First-principles data

β-quartz GeO2 (No. 180) by DFT-LDA (remark: doubtful: it includes the strain energy of another functional's geometry) → E − E(Fd-3m) -80.39 meV/atom
2H-SnS2 by PBE+D3 → E − E(Fd-3m) -3.45 meV/atom